Calculated properties

CsSnBr2Cl (space group Pmc21) by r2SCAN+rVV10 -> enthalpy of formation -1.47 eV/atom
BaPtAs (space group P63/mmc) by r2SCAN -> transparency bandwidth above the lowest plasmon energy 0.00 eV, hyperbolic window width ΔE 0.50 eV, chroma 15, lightness L* 74, redness (a*) 5, CIE b* 14
calcium thioaluminate (space group I-4) by r2SCAN (remark: without LO-TO splitting) -> highest Γ-point phonon frequency 471 cm^-1
Pr4Pt16B3 (space group Pmm2) by r2SCAN+rVV10 -> calculated density 15.90 g/cm³, energy above the convex hull of competing phases 3 meV/atom, DOS at the Fermi level 0.41 per eV per atom
Zr2SeBr5 (space group Amm2) by r2SCAN -> ratio of the largest to the intermediate plasma frequency (r2SCAN) 10.9
MgGa2Te4 (space group I-4) by rev-vdW-DF2 -> calculated density 4.94 g/cm³, energy above the convex hull of competing phases -4 meV/atom
LaBi3S6 (space group P21/c) by r2SCAN+rVV10 -> magnetization M 0.00 μB/atom
YPt2 (space group Fd-3m) by r2SCAN -> calculated density 14.23 g/cm³, cohesive energy of the solid 6.33 eV/atom, DOS at the Fermi level 0.45 per eV per atom
BeAlWN3 (space group P3m1) by HSE06 -> calculated min. direct gap 2.27 eV
Tl2CaZrS4 (space group C2/c) by r2SCAN -> cell volume per atom 25.1 A^3/atom
Ac2TiO5 (space group Pnma) by r2SCAN -> ε∞ 4.06, frequency of the softest optical mode at the Brillouin-zone center -183 cm^-1, highest phonon frequency at Γ with the non-analytical term correction 830 cm^-1
ordered W0.5Mo0.5Se0.5S1.5 (space group P3m1), start: r²SCAN by GW (G0W0 from r2SCAN) -> calculated E_gap 1.68 eV